{"compound": "CF2 on bare tetragonal rutile GeO2(110)", "system": "not dissociated, surface concentration 0.93E14 cm-2", "method": "r2SCAN+rVV10", "remark": "not checked against measurements; depends on the slab's thickness", "binding energy to the surface (negative if bound) [eV]": -2.22}
{"compound": "C replacing Hf near the interface of an amorphous HfO2 layer on amorphous SiO2", "system": "at a depth of 0.1 Å in amorphous SiO2 from interface 2, 7-fold coordinated by O", "method": "TASK", "remark": "one site in one model; one charge is only metastable; includes a wider rearrangement of the stack; involves a charge at which the stack's own anions bond to each other; not converged with the cell's size; its depth differs with its charge; the same calculation in HSE06 missed its lab check", "thermodynamic charge-state transition energy (+2/+1) measured from the valence band top of amorphous HfO2 [eV]": -0.41, "thermodynamic charge-state transition energy (+2/0) measured from the valence band top of amorphous HfO2 [eV]": -0.20}
{"compound": "Ru", "space_group": "#194", "system": "ordered alloy with Al substituting for 1 of 16 Ru atoms, Ru15Al (P-6m2), uncharged cell, stretched in the [0001] direction with all other strains free to relax", "method": "DFT-PBEsol", "true stress at 1% elongation [GPa]": 5.05, "true stress at 2.5% elongation [GPa]": 12.1, "true stress at 5% elongation [GPa]": 22.2, "true stress at 7.5% elongation [GPa]": 30.3, "true stress at 10% elongation [GPa]": 34.7, "true stress at 12.5% elongation [GPa]": 36.0}
{"compound": "1T-HfS2", "space_group": "P-3m1", "system": "Se on S's site", "method": "r2SCAN+rVV10", "selenium Bader net charge at a total defect charge of 0 [e]": -1.01}
{"compound": "fluorine-terminated m-HfO2(-111) with a F surface density of 18.3 nm⁻²", "system": "reaction Hf* + F* + CF3COOH(g) → Hf(CF3COO)* + HF(g) at a top Hf atom (originally bonded to 6 F; already out on the surface, 6.3 Å from its lattice site), surface: rebuilt, cell area: 1.31 nm²", "method": "ωB97M-V//r2SCAN+rVV10", "remark": "not checked against measurements; the surface has many rebuilt forms, and lower ones may exist; the surface is metastable, as it has a lower form", "reaction energy of ligand uptake [eV]": -0.41}
{"compound": "diffusion of the pair of substitutional Cl and a vacancy on Ru sites along the Σ7 (321)[-111] symmetric tilt grain boundary in CsCl-type RuAl", "method": "RPBE", "remark": "not checked against measurements", "[-111] migration barrier [eV]": 2.72, "[1-45] migration barrier [eV]": 2.72, "excess migration barrier over bulk for the easiest direction [eV]": 0.57, "migration barrier in the easiest direction minus the bulk's, plus the segregation energy [eV]": -1.55}
{"compound": "reaction TiCpCl3* → TiCpCl2* + Cl* on Si-terminated C54-TiSi2(111) precovered with 5.1 I per nm²", "system": "slab cell with a surface area of 1.36 nm²", "method": "RPBE//rev-vdW-DF2", "remark": "it binds differently on the clean surface", "change in transition-state energy from the clean surface, with both energies relative to the gas [eV]": -0.22}
{"compound": "H-covered Ge(110)", "system": "neutral Pb atom on Ge's site, 1.36 nm² cell", "method": "r2SCAN+rVV10", "remark": "this method missed its lab check", "segregation energy from the sixth atomic layer to the top atomic layer, negative if favourable [eV]": 0.13, "ΔE_seg from layer 6 to layer 2, negative when the atom prefers layer 2 [eV]": -0.08, "segregation energy, 6th atomic layer → 3rd atomic layer (negative = favourable) [eV]": -0.02, "ΔE(6→4), negative when favorable [eV]": -0.01}